Simulation summary

Task: estimate the r2SCAN+rVV10 result for BiAuTe2 in Pnma.
Answer: volume 32 Å³/atom

Task: estimate the PBE result for BaMg2Pt in Cmcm.
Answer: formation energy -0.6 eV/atom

Task: estimate the PBE result for Cs2Pd in Pnma.
Answer: formation energy 0.1 eV/atom

Q: What does HSE06 give for KClO4 in I41/a?
A: The calculated band gap is 7.8 eV.
In the lab, KClO4 (Pnma) shows a band gap of 6.0 eV (approximate value).

Q: What does PBE give for MgBe5N4 in P2/m?
A: The formation energy is -1.0 eV/atom.

Task: estimate the r2SCAN+U fit to orders result for NiHfF6 in R-3.
Answer: magnon bandwidth by the fit to orders 1 meV, Curie-Weiss temperature by the fit to orders -5 K, magnon speed by the fit to orders 0.8 km/s and mean-field Néel temperature by the fit to orders 4 K

Q: What does r2SCAN give for Mg4CdZnN4 in Cmmm?
A: The formation energy is -0.6 eV/atom.

Task: estimate the r2SCAN+rVV10 result for Cs2PtSe4 in C2/m.
Answer: formation energy -0.9 eV/atom

Q: What does r2SCAN+rVV10 give for K2CuF4 in P2_1/c?
A: The calculated least direct gap is 2.30 eV.

Q: What does PBE linear response give for Fe3Co3Si2 in P-4m2 (transition: Curie)?
A: The Curie-Weiss temperature by linear response is 1316 K, the magnon bandwidth by linear response is 899 meV and the spin-wave stiffness by linear response is 501 meV Å².

Task: estimate the r2SCAN+rVV10 result for AgTcF7 in P1.
Answer: volume 12 Å³/atom

Task: estimate the PBE result for DyCuGe in P63mc.
Answer: formation energy -0.7 eV/atom

Task: estimate the r2SCAN result for (NH4)2CsCr(O2)4 in I-42m.
Answer: splitting of the conduction edge between the spins 0.01 eV

Task: estimate the PBE result for LaCuTeSe in P21/c.
Answer: volume 25 Å³/atom

Q: What does r2SCAN+U give for BaAgFe4O8 in C2/m?
A: The largest atomic moment is 3.65 μB, the magnetisation is 0.06 T and the lead of parallel spins over the best other order is -250 meV per magnetic atom.

Q: What does r2SCAN give for LuZnSi in P-6m2?
A: The volume is 18 Å³/atom.

Task: estimate the PBE result for LaSc2O4 in Cmcm.
Answer: volume 13 Å³/atom

Q: What does RPBE against the same mixture give for Li2MnO2 in P-3m1 (compare: mixture)?
A: The energy in RPBE above the mixture of its competing phases is 125 meV per atom.

Q: What does PBE give for Y3MgH5 in P4/nmm?
A: The density is 3.85 g/cm³, the energy above competing phases is 7 meV/atom, the cohesive energy is 3.42 eV/atom and the states at Fermi level is 0.31 per eV per atom.

Task: estimate the r2SCAN result for Os4Be2Si3 in Amm2.
Answer: density 13.52 g/cm³, energy above competing phases 45 meV/atom, cohesive energy 6.39 eV/atom and states at Fermi level 0.35 per eV per atom

Q: What does r2SCAN give for Co2Pt in Cmcm?
A: The net magnetic moment is 1.4 μB/atom.

Task: estimate the a learned potential, harmonic, on a structure that the potential relaxed and DFT didn't result for Cd4Ga3Al5S16 in I-4.
Answer: lowest optical phonon at Γ (negative if imaginary) by a learned potential 61 cm⁻¹, highest phonon at Γ without the LO shift by a learned potential 492 cm⁻¹, lowest phonon among the waves that double the cell (negative if imaginary) by a learned potential 45 cm⁻¹, most imaginary phonon (negative, or 0 if there is none) by a learned potential 0 cm⁻¹, top of the phonon spectrum by a learned potential 502 cm⁻¹ and mean phonon frequency by a learned potential 248 cm⁻¹

Q: What does PBE give for Mn2Fe7Pt3Si8 in P4/mmm?
A: The largest atomic moment is 3.66 μB, the magnetisation is 0.00 T, the size of the spin polarisation at Fermi level is 0.0 % and the lead of parallel spins over the best other order is -280 meV per magnetic atom.

Task: estimate the r2SCAN result for Ac2CuNiO6 in Fm-3m.
Answer: calculated band gap 0.0 eV